According to LAK, Co1 Ir1 Ni5 Pd1 Si8 in Pm (remark: doubtful: it includes the strain energy of another functional's geometry) has an energy of formation of -0.34 eV per atom.